scalar-relativistic PBE0 run on Mg + Lu system (two neutral atoms in free space), lowest-energy state found, with respect to the isolated atoms (remark: not checked against measurements) finished: interaction energy ΔE_int at 0.25 Å = 8130.5 eV, interaction energy ΔE_int at 0.3 Å = 5181.7 eV, interaction energy ΔE_int at 0.35 Å = 3430.5 eV, interaction energy ΔE_int at 0.4 Å = 2369.6 eV, interaction energy ΔE_int at 0.45 Å = 1691.0 eV, interaction energy ΔE_int at 0.5 Å = 1230.0 eV
r²SCAN+rVV10 run on one Ni atom on free-standing monolayer h-BN with a single B vacancy, at 2% biaxial tension, where it lands (remark: this method missed its lab check) finished: out-of-plane distance from the center plane of the sheet = 0.77 Å
transition-state theory with Eckart tunneling on ωB97M-V//ωB97X-D3(BJ) (ωB97X-V for some structures) run on gas-phase ligand exchange Ru(acac)2(CO)2 + SiH2Cl2 → Ru(acac)Cl(CO)2 + SiH2ClOC(CH3)(CHC(CH3)(O)), acac: acetylacetonate (remark: not checked against measurements) finished: log10 of the per-collision reaction probability at 100 °C in the high-pressure limit = -16.9, log10 of the per-collision reaction probability at 200 °C in the high-pressure limit = -14.7, log10 of the per-collision reaction probability at 300 °C in the high-pressure limit = -13.2, log10 of the per-collision reaction probability at 400 °C in the high-pressure limit = -12.1
B3LYP-D4/C-PCM run on second intermediate formed during Si–N scission of the Si3N4 model cluster SiF3-N(SiH3)2 by NH2O⁻ in water, 3 further explicit waters, etchant at 1 mol/L, associative path; at this point: adduct finished: d(Si–N) for the bond to the leaving group = 1.864 Å, interatomic distance between Si and O in the new bond = 1.751 Å, angle θ between the newly formed bond and the bond to the leaving group (LG) = 172 degrees
r²SCAN+rVV10//rev-vdW-DF2 run on the reaction CH2CH* → C2H2* + H* on Si-terminated TiSi(210) (axes b < c < a) (remark: not checked against measurements) finished: ΔE_r (each adsorbed species calculated separately) = 0.00 eV
r2SCAN run on amorphous InGaZnO_x (In/Ga/Zn molar ratio 5/1/3), O atom (bonded to 3 In and 1 Zn at 1.92 to 2.23 Å), quenched, defect-free, sample ID 2 (remark: such values missed their lab check; a learned potential made the glass) finished: NQCC C_Q for ¹⁷O = 0.78 MHz, quadrupolar asymmetry parameter η_Q = 0.84
scalar-relativistic r²SCAN run on Y + Tc system (two neutral atoms in free space), lowest state found, impact parameter b = 0, vs. E_cm (remark: not checked against measurements) finished: apsis of the collision at 1000 eV = 0.661 Å, apsis of the collision at 3000 eV = 0.4701 Å
r2SCAN run on a-In-Zn-O (cation ratio In:Zn = 1:5), O atom (neighbours Zn at 1.89 Å (which has 4 O), Zn at 2.03 Å (4 O), Zn at 2.10 Å (5 O), Zn at 2.10 Å (4 O); 2.77 Å from the defect) at interstitial H (charge 0; as H on metal; nearest metals Zn at 1.7 Å, Zn at 1.7 Å, Zn at 2.5 Å, Zn at 2.9 Å and Zn at 3.0 Å) (remark: a learned potential made the glass; the structure isn't a minimum in HSE06; this form is never the stable one in HSE06) finished: isotropic ¹⁷O hyperfine constant a_iso = -26.6 MHz, smallest-magnitude principal component of the oxygen-17 hyperfine interaction = -0.5 MHz, intermediate-magnitude ¹⁷O A-tensor principal component = -1.1 MHz, ¹⁷O hyperfine principal value (largest in magnitude) = -78.1 MHz
rev-vdW-DF2//r²SCAN+rVV10 run on NF3 adsorption complex on hydroxylated m-HfO2(-111) (2.3 terminal OH/nm², 2.3 bridging OH/nm², 2.3 H2O/nm²), 0.76 intact molecules per nm² (remark: not checked against measurements; at best metastable, as a reacted form is lower in r2SCAN+rVV10) finished: E_ads (negative for stable adsorption) = -0.28 eV
PBEsol run on AlN in the NaCl (B1) structure containing 8.33% zinc and 8.33% zirconium on the metal sites, relaxed lattice parameters and positions (zero stress), one Al40Zn4Zr4N48 SQS, no configurational averaging (remark: not checked against measurements) finished: unit-cell edge length a = 4.133 Å
optB88-vdW//rev-vdW-DF2 run on IrCl(CO)2 adsorbed on Si-terminated IrSi(011) (axes b < a < c) (remark: the same calculation in rev-vdW-DF2 missed its lab check) finished: formation energy referenced to solid Ir and gas-phase CH4, H2O, HCl and H2 = 1.41 eV
rev-vdW-DF2 run on elementary step SiCl4* + * → SiCl3* + Cl* on tetragonal WSi2(112) with Si termination (remark: the saddle is mainly another motion than the bond's breaking) finished: length of the breaking Cl-Si bond in the transition state = 2.20 Å, magnitude of the imaginary frequency at the transition state in the rigid-slab approximation = 29 cm^-1, net Bader charge of the adsorbate at the transition state = -0.50 e, E_ZPE(TS) − E_ZPE(IS) = -0.03 eV
PBEsol run on Ti substituting for Ru at the metastable form of the coincidence interface of RuAl(110) with O-terminated α-quartz SiO2(0001), one impurity atom per 1.26 nm², near-coincidence match of 10:6 surface cells, in-plane rotation 0°, misfit accommodated by straining SiO2 1.1% and -1% (remark: the same calculation in r2SCAN missed its lab check; an idealized interface, with no sites tried inside the SiO2; the partner has distorted; the clean interface may be only metastable; the interface was relaxed in a higher electronic state; the conductor would break within itself first; the fracture surfaces are metastable; the bare oxygen-rich face may have a lower form) finished: Rice-Wang strengthening energy per solute atom (positive = strengthening, negative = embrittling), solute remaining on the RuAl surface = 1.07 eV
CCSD(T)//ωB97X-D3(BJ) run on dissociation of gaseous As(SiH3) into As and SiH3 (remark: not checked against measurements) finished: bond dissociation energy D_0 = 2.30 eV
PBEsol + Boltzmann transport run on Heusler Cu2HfAl (Fm-3m) (remark: the same calculation in r2SCAN missed its lab check) finished: electron mean free path at 295 K, ρλ/ρ_ph = 8.75 nm, λ_e (current-weighted, T = 295 K) = 8.89 nm
HSE06 run on IGZO (P2/m), Mn(Ga), Ga and Zn ordered in rows, charge 0, spin 2, about Cs symmetry, nucleus: In with 6 O at 2.14 to 2.25 Å, 3.63 Å from the atom with the most spin, mean of 2 alike (remark: the isotropic part lacks core polarization) finished: smallest-magnitude principal component of the indium-115 hyperfine interaction = 8.74 MHz, principal ¹¹⁵In hyperfine coupling constant of intermediate magnitude = 8.77 MHz, largest-magnitude principal value of the ¹¹⁵In hyperfine tensor = 11.0 MHz
PBEsol (partly with r²SCAN force constants) + T-matrix and Boltzmann transport run on diamond (carbon), F(C), defects of charge +1 at 1 × 10²⁰ cm⁻³, no scattering by free electrons or holes (remark: the same calculation in r2SCAN missed its lab check on dopants that give free carriers; from a small supercell, whose images affect the defect strongly) finished: average phonon-defect scattering rate at 4 THz due to the mass difference only = 0.016 ns⁻¹, average phonon-defect scattering rate at 6 THz due to the mass difference only = 0.088 ns⁻¹, average phonon-defect scattering rate at 8 THz due to the mass difference only = 0.32 ns⁻¹, average phonon-defect scattering rate at 12 THz due to the mass difference only = 2.6 ns⁻¹, average phonon-defect scattering rate at 16 THz due to the mass difference only = 17 ns⁻¹, average phonon-defect scattering rate at 24 THz due to the mass difference only = 24 ns⁻¹
HSE06-D3//r²SCAN+rVV10 run on TaCl5 adsorbed on amorphous Si3N4 with 4.3 NH2 and 4.3 NH per nm², 0.86 intact molecules per nm² (remark: not checked against measurements; one small patch, and a learned potential made the glass; the surface is metastable, as it has a lower form; a bond of the surface opens) finished: E_ads (negative for stable adsorption) = -2.29 eV
HSE06 on r²SCAN geometries run on lead sulfide (Fm-3m), cleavage fracture on (110) planes, cleaved with a step, in-plane cell dimensions 5.98 × 8.45 Å (remark: not checked against measurements; may depend on the slab's thickness) finished: relaxed cleavage energy (sum over both faces, most stable structure found in r2SCAN) = 0.504 J/m²
PBEsol + Boltzmann transport with a constant relaxation time run on Li3Pb (Fm-3m), crystal structure from r2SCAN (remark: the same calculation in r2SCAN missed its lab check on Hall coefficients for a constant mean free path) finished: ordinary Hall coefficient R_0 in the weak-field limit at 295 K (negative for electron-like carriers) = 2.31 ×10⁻¹⁰ m³/C
r2SCAN run on In2O3 in the amorphous phase, O vacancy (charge +1; the missing O was bonded to 3 In; nearest metals In at 2.0 Å, In at 2.1 Å, In at 2.5 Å, In at 3.4 Å and In at 3.7 Å) (remark: not checked against measurements; a learned potential made the glass; this form is never the stable one in HSE06) finished: root-mean-square width of the entire electron spin resonance spectrum arising from indium, gallium and hydrogen hyperfine interactions = 227.4 mT, rms width of the whole ESR spectrum from In, Ga and H hyperfine coupling with the dominant nucleus omitted = 113.3 mT, PR_spin (fraction of cell, ≈180 atoms) = 0.055
PBE0-D3(BJ)/SMD//B3LYP-D4 with 12 explicit outer waters run on aqueous equilibrium [Ce(H2O)9]⁴⁺ + HPO4²⁻ ⇌ [Ce(H2PO4)(OH)(H2O)6]²⁺ + 2 H2O, ligand, in any protonation state: phosphate (remark: the same calculation in ωB97M-V/SMD missed its lab check; the method's mean absolute error on like measurements is 2.2 log units) finished: common logarithm of the equilibrium binding constant at 25 °C = 12.4
r²SCAN with a full core hole run on amorphous InGaZnO_x (In/Ga/Zn molar ratio 3/1/1), O atom (neighbours Ga at 1.86 Å (which has 4 O), In at 2.09 Å (5 O), In at 2.17 Å (6 O), In at 2.60 Å (6 O)), undefected host, quenched structure no. 3, broadening width 1 eV, energies corrected to reproduce the experimental peak in ZnO (remark: such values missed their lab check; a learned potential made the glass) finished: photon energy at which the O K-edge absorption cross section first reaches 0.25 Mb = 531.99 eV, center of gravity of the O K-edge absorption from 528 to 548 eV = 538.45 eV, energy of the 1st of 3 peaks in the oxygen K-edge X-ray absorption spectrum = 534.7 eV, energy of the 2nd of 3 maxima in the oxygen K-edge X-ray absorption spectrum = 537.9 eV, E_peak (O K-edge absorption, peak 3 of 3) = 544.2 eV
RPBE-D3//r²SCAN+rVV10 run on CO2 on OH/H-terminated Si(100)-(2×1), one of each per dimer, with the OH groups all on one side of the dimer row, coverage 0.85 per nm², reacted: 1 of its O on 1 Si, its C on 1 Si, inserted into a surface bond, and in the surface 1 Si-Si bond opened (remark: not checked against measurements; other products may be lower) finished: reactive adsorption energy E_ads vs. gas-phase adsorbate (more negative = stronger binding) = -0.24 eV